Computed values

1. gaseous VCl3(NMe2), name: trichloro(dimethylamido)vanadium: ωB97X-D3(BJ) highest Hirshfeld spin population on one Cl atom 0.03, Hirshfeld spin population on the dimethylamido ligand -0.13
2. gaseous GeCl3(O2CH)⁺, doublet, cation of: trichloro(formato)germane: ωB97X-D3(BJ) highest Hirshfeld spin population on one Cl atom 0.31, Hirshfeld spin population on the formato ligand 0.68
3. gaseous MoCl3(OEt)⁺, doublet, cation of: trichloro(ethoxo)molybdenum: ωB97X-D3(BJ) highest Hirshfeld spin population on one Cl atom 0.10, Hirshfeld spin population on the ethoxo ligand 0.03
4. gaseous TaCl4(O2CH)⁻, doublet, anion of: tetrachloro(formato)tantalum: ωB97X-D3(BJ) highest Hirshfeld spin population on one Cl atom 0.06, Hirshfeld spin population on the formato ligand 0.06
5. gaseous ZrCl4(py)⁺, doublet, cation of: tetrachloro(pyridine)zirconium: ωB97X-D3(BJ) highest Hirshfeld spin population on one Cl atom 0.51, Hirshfeld spin population on the pyridine ligand 0.00
6. gaseous TiCl4(OH2)⁻, doublet, anion of: aquatetrachlorotitanium: ωB97X-D3(BJ) highest Hirshfeld spin population on one Cl atom 0.04, Hirshfeld spin population on the aqua ligand 0.01
7. gaseous TaCl4(acac)⁺, doublet, cation of: (acetylacetonato)tetrachlorotantalum: ωB97X-D3(BJ) highest Hirshfeld spin population on one Cl atom 0.01, Hirshfeld spin population on the acetylacetonato ligand 0.97
8. gaseous NbCl5(OH2)⁻, doublet, anion of: aquapentachloroniobium: ωB97X-D3(BJ) highest Hirshfeld spin population on one Cl atom 0.06, Hirshfeld spin population on the aqua ligand 0.01
9. gaseous HfCl4(PH3)⁺, doublet, cation of: tetrachloro(phosphine)hafnium: ωB97X-D3(BJ) highest Hirshfeld spin population on one Cl atom 0.11, Hirshfeld spin population on the phosphine ligand 0.64
10. gaseous MoCl4(NEtMe), name: tetrachloro(ethylmethylamido)molybdenum: ωB97X-D3(BJ) highest Hirshfeld spin population on one Cl atom 0.07, Hirshfeld spin population on the ethylmethylamido ligand -0.06
11. gaseous ZrCl2(NEt2), name: dichloro(diethylamido)zirconium: ωB97X-D3(BJ) highest Hirshfeld spin population on one Cl atom 0.02, Hirshfeld spin population on the diethylamido ligand 0.02
12. gaseous GeCl3(O2CH)⁻, doublet, anion of: trichloro(formato)germane: ωB97X-D3(BJ) highest Hirshfeld spin population on one Cl atom 0.23, Hirshfeld spin population on the formato ligand 0.04